eta-Zr$_4$Cu$_2$O / r2SCAN / V/N: 16.5 Å^3/atom
LiSbBr4 (P2/m) / r²SCAN+rVV10 / V/N: 28.9 Å^3/atom